{"formula": "dissociation of adsorbed CH3OH to adsorbed CH3O and H on Mo(110) with 2.3 preadsorbed acetylacetonate ligands per nm²", "case": "1.75 nm² cell, acac: acetylacetonate", "xc": "harmonic transition-state theory on RPBE//rev-vdW-DF2", "remark": "the layer has a lower arrangement that the search missed; the barrier may be too high, as the path starts above the reactants' lowest state", "log10(kf/s⁻¹) at 200 °C": 9.2, "log10(kf/s⁻¹) at 300 °C": 9.9, "log10(kf/s⁻¹) at 400 °C": 10.5, "log10 kb (s⁻¹ per site, unit coverages) at 300 °C": 0.2}
{"formula": "single zinc adatom on a bare NiAl(110) surface", "xc": "rev-vdW-DF2", "remark": "the same calculation in r2SCAN+rVV10 missed its lab check on barriers", "lowest-barrier direction's hop activation energy [eV]": 0.263, "adatom migration barrier for hopping in the second most favourable direction [eV]": 0.439}
{"formula": "Ge(111), with one H on each top Ge atom", "case": "etch step (*Ge)SiHF2 → *GeH + SiF2(g) (SiF2 leaving), 1.25 nm² cell", "xc": "transition-state theory on r2SCAN+rVV10", "remark": "this method missed its lab check on barriers", "base-10 logarithm of the rate constant k (s⁻¹) for crossing the activation barrier at 25 °C": -26.8, "base-10 logarithm of the rate constant k (s⁻¹) for crossing the activation barrier at 250 °C": -9.7, "base-10 logarithm of the rate constant k (s⁻¹) for crossing the activation barrier at 600 °C": -0.5}
{"formula": "hydroxyl-terminated monoclinic HfO2(-111) with 2.3 terminal and 2.3 bridged OH per nm²", "case": "band of the bend of OH bonded to two Hf (mixed with the symmetric Hf-O stretch of OH bonded to two Hf; antisymmetric Hf-O stretch of O bonded to four Hf; the 7th highest in wavenumber of 7 such; one mode per cell) at the reacting site before the step O-H* + O-Hf(OH)3* → (O)2Hf(OH)2* + H2O (earlier: HfCl4 binds at O-H and loses Cl as HCl, then H2O replaces the grafted group's Cl with OH, releasing HCl (three times)), 1.3 nm² supercell", "xc": "PBEsol", "remark": "such values missed their lab check in r2SCAN+rVV10; less sure, as it couples to atoms that were held", "harmonic vibrational wavenumber ν̃ [cm-1]": 403}
{"formula": "silanol-bearing α-cristobalite SiO2(101) (4.9 single SiOH/nm²)", "case": "one impact of a neutral 50 eV Ar atom, incident along the normal, aimed at a point 0.1 Å from the highest Si atom, on a line that passes 0.87 Å from O at the top and 1.68 Å from H 0.1 Å above the top, slab at 0 K, at the moment of the greatest force on the projectile", "xc": "PBEsol on r2SCAN geometries", "remark": "not checked against measurements; one trajectory, not a mean", "potential energy referenced to the undisturbed surface and a distant projectile [eV]": 15.71}
{"formula": "amorphous In-Zn oxide (In:Zn = 2:1)", "case": "O atom (bonded to 3 In; 3.09 Å from the defect) at an O vacancy holding one H (charge -1; as H on metal; the missing O was bonded to 3 In; nearest metals In at 1.8 Å, In at 2.0 Å, In at 3.0 Å, In at 3.5 Å and Zn at 3.5 Å)", "xc": "LAK on r2SCAN geometries", "remark": "such values missed their lab check; a learned potential made the glass; it may ionize in a larger cell; metals trap two of the electrons, and in HSE06 such forms are almost never as stable as charge +1; includes a lasting rearrangement of the glass", "electric quadrupole coupling constant C_Q of the O-17 nucleus [MHz]": 5.16}
{"formula": "Ru65Mo35 (amorphous)", "case": "melt-quench model, fixed atomic positions", "xc": "LDA + Kubo-Greenwood on PBEsol geometries", "remark": "the same calculation in r2SCAN missed its lab check on glasses; a learned potential made the glass", "ρ0 [micro-ohm cm]": 96.7}
{"formula": "amorphous indium gallium zinc oxide with an atomic ratio of In:Ga:Zn = 4:1:1", "case": "Zn atom (bonded to 5 O; to 4 O without the defect; 3.07 Å from the defect) at an O vacancy with one H 4.1 Å away (charge -1; as H on metal; the missing O was bonded to 3 In and 1 Ga; the metals nearest to the vacant site are In at 1.6 Å, In at 1.7 Å, In at 2.5 Å, In at 3.3 Å and In at 3.4 Å)", "xc": "r2SCAN", "remark": "such values missed their lab check; a learned potential made the glass; it may ionize in a larger cell; metals trap two of the electrons, and in HSE06 such forms are almost never as stable as charge +1", "⁶⁷Zn NMR quadrupolar coupling parameter C_Q [MHz]": -26.4, "quadrupole asymmetry parameter η": 0.81}
{"formula": "substitutional Pt on the Ta site in amorphous Ru37Ta37N26", "case": "average over sites", "xc": "RPBE on r2SCAN geometries", "remark": "not checked against measurements; a learned potential made the glass; only 2 sites gave a value", "substitutional energy with respect to bulk platinum and bulk tantalum [eV]": 1.76}
{"formula": "Ga-Zn-O in the amorphous phase (Ga:Zn at. ratio 2:1)", "case": "Zn atom (neighbours O at 1.97, 1.97, 2.10 and 2.10 Å; nearest metal Ga at 2.84 Å; 3.76 Å from the defect) at an O vacancy holding one H (charge 0; as H on metal; the missing O was bonded to 2 Ga and 1 Zn; nearest metals Zn at 1.7 Å, Ga at 1.8 Å, Ga at 2.2 Å, Zn at 3.8 Å and Zn at 3.8 Å)", "xc": "LAK on r2SCAN geometries", "remark": "a learned potential made the glass; the structure isn't a minimum in HSE06; it may ionize in a larger cell; this form is never the stable one in HSE06", "atomic s spin population ρs in the PAW sphere [electrons]": 0.005, "p-orbital spin population in the atom's PAW sphere [electrons]": 0.001, "d spin density integrated over the atom's PAW sphere [electrons]": 0.003}
{"formula": "a CuInP2S6-type monolayer of CuYP2Se6", "case": "relaxed from a polar start, dipole pointing up", "xc": "HSE06 on r2SCAN+rVV10 geometries", "remark": "not checked against measurements; another form is lower than the polar one", "out-of-plane 2D polarization (positive upward) [pC/m]": 3.48, "step in the planar-averaged electrostatic potential, upper vacuum minus lower [V]": 0.393}
{"formula": "the second transition state in the aqueous cleavage of the Si-H bond of Si(SiH3)2(OH)-H (a cluster model of silicon) by HF2⁻ with NH4⁺", "case": "3 further explicit waters, etchant at 1 mol/L, its parts already together, associative path; at this point: Si-H breaks and H transfer", "xc": "B3LYP-D4/C-PCM", "internuclear distance of the scissile Si–H bond to the leaving group [Å]": 1.861, "magnitude of the imaginary frequency ν‡ [cm-1]": 907}
{"formula": "Si", "case": "Se substitutional paired with a H interstitial (Se_Si–H_i), charge 0, spin 1/2, about C3v symmetry, nucleus: Si with 4 Si at 2.35 to 2.36 Å, 3.86 Å from the atom with the most spin, mean of 3 alike", "xc": "HSE06", "remark": "the cell is far too small for this state; the isotropic part lacks core polarization", "A_iso(²⁹Si) [MHz]": -20.7, "anisotropic HF interaction constant b for ²⁹Si (defined by A∥ = a + 2b) [MHz]": -0.64}
{"formula": "GaN", "case": "As interstitial (As_i), q = +3, defect density 1×10²⁰ cm⁻³, without phonon-carrier scattering, orientational average", "xc": "HSE06 (partly with r2SCAN force constants) + T-matrix and Boltzmann transport", "remark": "the same calculation in r2SCAN missed its lab check on dopants that give free carriers; the defect's scattering is probably a little low", "lattice thermal conductivity κL at 300 K with the defect modeled as a massless force-constant perturbation [W m⁻¹ K⁻¹]": 87.8}
{"formula": "4H-SiC", "case": "As substituting for Si paired with a vacant Si site (AsSi–VSi), h and k Si sites, moment 2 μB for q = +1 and 3 μB for q = 0, metastable structure for q = +1", "xc": "HSE06", "remark": "the same atoms are lower as another defect; may be a broken-symmetry spin state; the spin is unsure; such energies were too low in their lab check", "vertical photoluminescence energy for electron capture at charge +1 [eV]": 2.13, "vertical photoionization energy for electron emission from charge state 0 [eV]": 2.66, "vertical transition energy for radiative hole capture, initial charge state 0 [eV]": 0.48, "vertical optical ionization energy, hole to the valence band, initial charge state +1 [eV]": 1.01}
{"formula": "bare Pt(111)", "case": "ordered monolayer of the phosphonic acid C7H9O3P (R-PO(OH)2 → RPO3H* + ½ H2, R = benzyl)", "xc": "r2SCAN+rVV10 on rev-vdW-DF2 geometries", "remark": "not checked against measurements; a small difference, which magnifies errors", "reaction energy per additional molecule as coverage goes from 4.28 to 5.00 nm⁻² (negative if favourable) [eV]": 0.0}